Calculated properties

| Formula | Space group | Case | Theory | Remark | Effective mass of electrons [m0] |
|---|---|---|---|---|---|
| BaPbO3 | Imma | -0.5% uniaxial strain along [100] | PBEsol | doubtful: the gap is so narrow that the bands may be inverted | 0.56 |